Relaxed structures from a DFT study of an O vacancy near the interface of amorphous HfO2 on monolayer WSe2

They can include metastable forms and reference structures, such as a clean host or a free molecule. Learned potentials proposed many of the starting structures, and made any amorphous part.

A reaction's end (H9Hf50O103Se32W16, charge +1), relaxed in HSE06+D3(BJ):
210
Lattice="13.1978 0 0 0 11.4296 0 0 0 20.1295" pbc="T T T"
Se 6.939 3.494 1.544
Se 8.603 6.383 1.542
Se 1.979 0.634 1.631
Se 8.62 0.643 1.558
Se 11.914 0.64 1.596
Se 5.27 0.667 1.614
Se 0.353 3.492 1.602
Se 3.611 3.478 1.616
Se 10.277 3.488 1.568
Se 11.918 6.328 1.61
Se 1.978 6.362 1.615
Se 5.246 6.361 1.573
Se 0.354 9.217 1.612
Se 6.969 9.247 1.569
Se 10.261 9.231 1.583
Se 3.607 9.254 1.62
W 11.896 2.543 3.25
W 5.298 2.578 3.241
W 8.607 2.551 3.198
W 3.621 5.394 3.243
W 6.948 5.411 3.179
W 10.244 5.399 3.213
W 5.291 8.292 3.202
W 8.605 8.278 3.211
W 11.893 8.251 3.247
W 6.967 11.144 3.22
W 10.253 11.13 3.24
W 1.98 2.535 3.278
W 0.341 5.393 3.264
W 1.995 8.264 3.271
W 0.339 11.114 3.278
W 3.636 11.129 3.283
Se 6.984 3.528 4.84
Se 5.305 6.373 4.821
Se 8.585 6.359 4.839
Se 1.986 0.634 4.94
Se 11.882 0.646 4.915
Se 5.334 0.676 4.9
Se 8.603 0.666 4.879
Se 0.325 3.499 4.92
Se 3.635 3.5 4.906
Se 10.229 3.507 4.876
Se 11.87 6.345 4.902
Se 1.982 6.351 4.906
Se 0.333 9.199 4.92
Se 3.666 9.208 4.911
Se 6.95 9.228 4.859
Se 10.239 9.216 4.89
H 5.953 6.468 7.03
H 2.884 5.651 7.183
O 5.459 3.44 7.313
H 8.383 7.052 7.338
H 0.355 0.333 7.525
O 3.578 6.046 7.719
O 0.114 10.844 7.704
O 0.971 2.122 7.756
O 11.004 2.425 7.861
O 6.233 6.183 7.91
O 8.314 7.739 8.009
Hf 6.002 1.728 8.114
O 4.029 0.99 8.248
O 2.785 9.41 8.166
O 13.081 5.053 8.43
O 8.006 1.331 8.471
Hf 12.692 3.188 8.594
O 1.065 7.626 8.56
Hf 5.034 4.673 8.799
O 11.905 8.589 8.861
O 10.621 6.361 8.996
O 6.03 11.204 8.986
Hf 2.409 1.908 9.062
Hf 3.059 7.551 9.052
Hf 0.677 9.615 9.071
O 3.182 3.846 9.235
O 5.063 8.673 9.151
Hf 4.071 10.526 9.242
Hf 9.948 8.223 9.287
Hf 9.914 1.988 9.378
Hf 12.673 6.699 9.471
Hf 6.698 7.481 9.476
O 8.767 3.694 9.665
O 9.864 11.166 9.734
O 5.827 2.837 9.751
O 2.109 11.419 9.778
O 8.08 9.174 9.888
Hf 7.811 11.218 9.91
O 4.501 6.423 10.073
O 0.79 2.863 10.225
O 11.305 3.607 10.298
O 6.554 5.307 10.306
O 11.661 1.288 10.43
Hf 9.901 5.156 10.583
O 1.959 6.181 10.614
O 2.297 9.022 10.594
O 8.815 7.01 10.744
O 13.082 10.515 10.879
O 8.35 1.43 11.139
O 3.151 2.122 11.125
Hf 7.277 3.367 11.109
Hf 2.313 4.232 11.088
O 13.19 7.914 11.115
O 10.515 8.922 11.187
O 11.585 6.015 11.34
O 4.273 10.762 11.325
Hf 11.178 10.981 11.335
O 6.41 7.867 11.564
O 7.052 10.506 11.718
Hf 12.604 2.546 11.813
Hf 1.729 10.939 11.797
Hf 5.3 6.083 11.933
Hf 1.799 7.665 12.076
Hf 8.444 8.716 12.055
O 8.835 4.393 12.159
O 3.836 4.707 12.279
Hf 4.382 1.264 12.398
O 6.276 1.939 12.382
O 0.771 4.156 12.38
O 3.864 7.798 12.498
O 0.772 1.202 12.612
Hf 11.757 7.578 12.591
Hf 5.296 9.38 12.62
O 6.341 4.442 12.721
O 9.364 10.655 12.827
O 11.346 0.943 12.952
Hf 7.592 0.541 13.139
O 1.444 9.423 13.133
O 2.941 0.176 13.322
O 11.611 3.577 13.316
O 0.468 6.889 13.447
O 9.839 8.099 13.497
O 12.076 9.433 13.546
O 5.555 11.288 13.605
O 7.18 8.94 13.685
O 8.645 2.284 13.864
O 3.701 2.49 13.944
Hf 7.984 4.309 14.042
Hf 13.084 4.963 14.066
O 5.345 6.378 14.072
O 11.39 6.183 14.159
O 8.067 6.322 14.171
Hf 10.576 2.154 14.296
Hf 1.878 1.557 14.424
Hf 4.473 4.32 14.381
Hf 10.432 10.054 14.542
O 2.903 5.528 14.581
O 4.86 9.007 14.64
O 0.559 3.053 14.781
Hf 0.467 9.425 15.02
O 7.544 0.036 15.135
Hf 6.668 7.625 15.139
O 6.392 3.949 15.199
Hf 9.782 6.697 15.229
Hf 3.592 7.257 15.226
O 1.316 11.279 15.42
O 9.566 4.461 15.504
O 10.009 0.458 15.55
Hf 5.551 10.79 15.587
O 2.212 8.644 15.713
O 12.046 10.495 15.798
O 9.985 8.684 15.896
O 11.467 2.474 16.11
O 0.015 5.17 16.065
O 5.241 7.097 16.438
O 2.206 2.133 16.451
O 4.266 3.887 16.478
O 7.983 6.931 16.528
O 13.086 7.953 16.548
O 6.604 9.445 16.641
O 5.988 1.169 16.7
Hf 0.214 3.219 16.853
O 3.954 11.104 16.86
Hf 8.202 0.705 17.014
O 8.095 2.761 17.033
O 2.99 6.597 17.061
Hf 11.476 0.46 17.177
Hf 6.174 3.386 17.161
Hf 10.055 3.515 17.347
O 10.367 6.611 17.27
Hf 1.948 0.189 17.395
O 0.046 1.207 17.625
Hf 12.446 6.26 17.664
Hf 1.754 8.071 17.745
O 9.015 10.326 17.786
Hf 10.242 8.726 17.918
O 9.994 1.566 18.017
O 11.819 4.255 17.986
Hf 3.172 3.166 18.056
O 6.374 5.158 18.141
O 1.261 9.98 18.192
O 1.361 3.821 18.313
Hf 4.708 6.549 18.266
Hf 8.029 6.438 18.388
Hf 5.03 0.538 18.493
O 11.576 10.319 18.534
Hf 7.124 9.547 18.594
H 12.516 10.069 18.631
O 7.123 0.229 18.686
O 5.141 2.625 18.718
O 3.031 1.202 18.791
O 0.773 6.74 18.786
O 9.072 4.656 18.864
O 6.45 7.588 18.922
O 3.603 8.185 18.892
O 3.577 5.011 19.122
O 11.551 7.665 19.103
H 4.16 9.004 19.102
H 2.66 5.324 19.206
O 5.238 10.102 19.178
H 8.647 4.108 19.536
H 12.181 8.02 19.734
